First-principles data

formula	system	method	remark	absolute Γ-point VBM position (referenced to the vacuum above) [eV]	VBM weight on layer 1 from the bottom [%]	VBM weight on layer 2 from the bottom [%]	CBM at K vs. vacuum (top surface) [eV]	layer-projected weight of the conduction band minimum (CBM) on layer 1 from the bottom [%]	layer-projected weight of the conduction band minimum (CBM) on layer 2 from the bottom [%]
bilayer of MoSiGeN4 (N-Ge-N-Mo-N-Si-N from the bottom) on WSi2N4 in AbBcBbA BcCaCcB stacking	site letters run upward, cations lowercase and anions uppercase, layers constrained to equal in-plane lattice constants	HSE06 on r2SCAN+rVV10 geometries	not checked against measurements	-4.745	99	1	-3.635	0.00	100